{"formula": "h-BN", "case": "(Hᵢ–N_B) defect complex, at the measured lattice, charge -2, spin 1/2, about C1 symmetry, nucleus: B with 3 N at 1.43 to 1.44 Å, 2.39 Å from the atom with the most spin", "xc": "r2SCAN on HSE06 geometries", "e²qQ/h for ¹¹B [MHz]": 4.10, "net spin within the atom's Voronoi cell [electrons]": 0.023}